Computed values

Compound, Symmetry, System, Method, Result
KCuIn2Se4, "I-42m, no. 121", -, MACE-MPA-0 (machine-learned potential), elastic constant C44 6.43 GPa; Poisson's ratio (Hill average) 0.417; longitudinal speed of sound in a polycrystal 3.209 km/s; transverse speed of sound in a polycrystal 1.208 km/s; elastic Debye temperature 130.4 K
Ca2Ir4ZnSi3, "P-4m2, no. 115", using the Ca2Ir4ZnGe3 cell parameters, PET-OMAD-S (machine-learned potential), elastic constant C44 42.60 GPa; Poisson's ratio (Hill average) 0.330; longitudinal speed of sound in a polycrystal 4.394 km/s; transverse speed of sound in a polycrystal 2.213 km/s; elastic Debye temperature 284.1 K
ZnRhTe, "F-43m, no. 216", using the MnRhTe cell parameters, PBEsol, elastic constant C44 23.27 GPa; Poisson's ratio (Hill average) 0.422; longitudinal speed of sound in a polycrystal 4.264 km/s; transverse speed of sound in a polycrystal 1.563 km/s; elastic Debye temperature 199.6 K
Ta5NbC3, "P31m, no. 157", -, PET-OMAD-S (machine-learned potential), elastic constant C44 84.84 GPa; Poisson's ratio (Hill average) 0.297; longitudinal speed of sound in a polycrystal 5.096 km/s; transverse speed of sound in a polycrystal 2.739 km/s; elastic Debye temperature 381.1 K
CuNi4In, "P-6m2, no. 187", -, SevenNet-l3i5 (machine-learned potential), elastic constant C44 10.68 GPa; Poisson's ratio (Hill average) 0.403
Ga2Al4AsBi5, "P3m1, no. 156", using the Ga2Al4AsSb5 cell parameters, PBEsol, elastic constant C44 20.34 GPa; Poisson's ratio (Hill average) 0.343; longitudinal speed of sound in a polycrystal 3.733 km/s; transverse speed of sound in a polycrystal 1.826 km/s; elastic Debye temperature 201.1 K
NaLiNb2S4, P-3m1, -, PET-OMAD-S (machine-learned potential), elastic constant C44 43.99 GPa; Poisson's ratio (Hill average) 0.238; longitudinal speed of sound in a polycrystal 5.784 km/s; transverse speed of sound in a polycrystal 3.390 km/s; elastic Debye temperature 440.0 K
ScRhGaAl4, "P4/mmm, no. 123", -, PET-OMat-S (machine-learned potential), elastic constant C44 60.23 GPa; Poisson's ratio (Hill average) 0.249; longitudinal speed of sound in a polycrystal 6.208 km/s; transverse speed of sound in a polycrystal 3.588 km/s; elastic Debye temperature 460.6 K